crystal & case & method & (+/0) level relative to the valence band maximum [eV] & (+/0) level's depth below the conduction band minimum [eV] \\
\hline
MgO & Cr replacing Mg, total magnetic moment 3 μB for q = +1 and 4 μB for q = 0 & DFT-HSE06 & 4.47 & 2.07 \\